η-TiNi3 (space group P63/mmc) / r2SCAN+rVV10 / mass density: 8.24 g/cm^3 / energy relative to the most stable decomposition products: -101 meV/atom / crystal binding energy relative to isolated atoms: 5.38 eV atom⁻¹ / electronic DOS g(E_F): 0.17 per eV per atom
Ni5PtZn2 (space group P-4m2) / r2SCAN / mass density: 10.94 g/cm^3 / energy relative to the most stable decomposition products: 49 meV/atom / crystal binding energy relative to isolated atoms: 4.16 eV atom⁻¹ / electronic DOS g(E_F): 0.73 per eV per atom
ZnBeS2 (space group Pmc21) / r2SCAN+rVV10 / mass density: 3.44 g/cm^3 / energy relative to the most stable decomposition products: 25 meV/atom / crystal binding energy relative to isolated atoms: 4.01 eV atom⁻¹
Nd3BeAlS7 (space group P63mc) / r2SCAN / mass density: 4.34 g/cm^3
BiScO4 (space group I41md) / r2SCAN+rVV10 / mass density: 6.85 g/cm^3 / energy relative to the most stable decomposition products: 40 meV/atom / crystal binding energy relative to isolated atoms: 5.21 eV atom⁻¹
Li2BeGeSe4 (space group Pmn21) / r2SCAN+rVV10 / mass density: 4.00 g/cm^3 / energy relative to the most stable decomposition products: 27 meV/atom / crystal binding energy relative to isolated atoms: 3.64 eV atom⁻¹
In3TiSe3S2 (space group P-3) / r2SCAN+rVV10 / mass density: 4.80 g/cm^3 / energy relative to the most stable decomposition products: 20 meV/atom / crystal binding energy relative to isolated atoms: 3.94 eV atom⁻¹
SrGe(BO3)2 (space group R-3) / r2SCAN+rVV10 / mass density: 4.31 g/cm^3 / energy relative to the most stable decomposition products: 14 meV/atom / crystal binding energy relative to isolated atoms: 6.21 eV atom⁻¹